DFT results

LDA run on Zr4GeSi (I422) finished: average volume per atom = 18.7 Å³/atom
HSE06 run on Zn₅HgMg₂Se₈ (P3m1), -1.5% uniaxial strain along [11-20] finished: average volume per atom = 24.6 Å³/atom